First-principles data

Formula	Space group	Case	Theory	Remark	Result
tetragonal Br₂Cl₄NbRb₂	No. 139	-	TPSS	-	density of states within about 0.4 eV of the Fermi level 0.797 states/eV per atom
orthorhombic Pb₃SSe₃Sn	No. 38	neutral Se vacancy (next to 4 Pb and 2 Sn), vs. pure elements, 32 atoms/cell	SCAN+rVV10	doubtful: it includes the strain energy of another functional's geometry	formation energy 2.2 eV
tetragonal Cs₂TeO₄ (caesium tellurate)	No. 139	-	r2SCAN	-	electron effective mass 0.73 electron masses
trigonal Hf₃S₈Te₂Zr₂	No. 164	substitutional P impurity at the S site (site 1 of 4), 1-in-32 replacement	LDA	doubtful: it includes the strain energy of another functional's geometry	substitution energy 2.0 eV
TiNbAl2	P4/mmm	-	r2SCAN	-	lattice constant a 3.990 Å; lattice constant c 4.089 Å
hexagonal Hg (quicksilver)	No. 194	(0001) surface plane, slab thickness = 13.3 Å	r2SCAN	doubtful: it includes the strain energy of another functional's geometry	surface energy 0.2 J/m²
monoclinic Ge₂Si₂Sn	No. 12	(100) surface plane, 10.1-Å-thick slab passivated with hydrogen	N12	doubtful: it includes the strain energy of another functional's geometry	surface energy relative to the bulk and H2 molecules 0.392 J/m²
monoclinic In₂PtSc	No. 12	neutral antisite Pt on the In sublattice (4-fold site), 32 atoms/cell	PBEsol	-	mean outward shift of the defect site's first shell of neighbours -0.174 Å; largest shift of a host atom 0.332 Å